{"formula": "Ag3Cd2Eu", "sg": "Cmmm, No. 65", "case": "using the EuAg3Au2 cell parameters", "xc": "LDA (VWN)", "magnetic moment [Bohr magnetons per atom]": 1.18}
{"formula": "MnCaSSe", "sg": "Cm, No. 8", "xc": "GGA-PBEsol", "magnetic moment [Bohr magnetons per atom]": 0.00}
{"formula": "HfVN2", "sg": "P4/mmm", "xc": "WC", "remark": "doubtful", "magnetic moment [Bohr magnetons per atom]": 0.23}
{"formula": "SnV2PbO6", "sg": "Fm-3m, No. 225", "xc": "GGA-PBEsol", "magnetic moment [Bohr magnetons per atom]": 0.06}
{"formula": "NiFeF4", "sg": "Cmmm, No. 65", "xc": "LDA+U", "remark": "doubtful: the cell isn't fully relaxed", "magnetic moment [Bohr magnetons per atom]": 1.00}
{"formula": "ZnCoTe2", "sg": "P3m1, No. 156", "case": "+1.5% (11-20) biaxial strain", "xc": "GGA-PBEsol", "magnetic moment [Bohr magnetons per atom]": 0.52}
{"formula": "VBiS4", "sg": "P-6m2, No. 187", "case": "FM", "xc": "MS2", "magnetic moment [Bohr magnetons per atom]": 0.18}
{"formula": "FeInO3", "sg": "P63/mmc, No. 194", "case": "-3% biaxial strain parallel to (0001), zero out-of-plane strain", "xc": "GGA-PBEsol", "magnetic moment [Bohr magnetons per atom]": 0.50}
{"formula": "CuK4P2", "sg": "R-3m, No. 166", "xc": "GGA-PBEsol", "magnetic moment [Bohr magnetons per atom]": 0.14}
{"formula": "Cu2CdMgO4", "sg": "Pm, No. 6", "case": "ordered, space group Pm, 46% unlike pairs", "xc": "WC", "magnetic moment [Bohr magnetons per atom]": 0.00}
{"formula": "sodium iron arsenide", "sg": "P4/nmm, No. 129", "case": "-3% (001) biaxial strain", "xc": "GGA-PBE", "magnetic moment [Bohr magnetons per atom]": 0.00}
{"formula": "IrCo3Si4", "sg": "Pm", "xc": "GGA-PBEsol", "magnetic moment [Bohr magnetons per atom]": 0.05}